Computed values

formula & system & functional & widest C–Ir–C angle [deg] \\
\hline
gaseous IrBr(CO)3 & name: bromotricarbonyliridium & ωB97X-D3(BJ) & 175 \\